Simulation summary

## amorphous SiO2 with 4.1 OH per nm², band of the O-H stretch of hydrogen-bonded OH bonded to Si (one mode per cell) at the reacting site before the step O-H* + O-MoCl4* → (O)2MoCl3* + HCl (earlier: MoCl5 binds at O-H and loses Cl as HCl), 1.5 nm² cell
rev-vdW-DF2 results
remark: one small patch, and a learned potential made the glass
mean length of the stretching bonds: 0.980 Å

## H/Si(110) (H-capped everywhere but the reacting site), band of the antisymmetric Si-H stretch of SiH3 bonded to Si (one mode per cell) at the reacting site after the step Si2H6(g) → Si2H5* + H* (at two bonded surface atoms (bare Si and bare Si)), A$_{cell}$ = 1.3 nm²
GGA-PBEsol results
remark: the product may have lower forms
mean length of the stretching bonds: 1.498 Å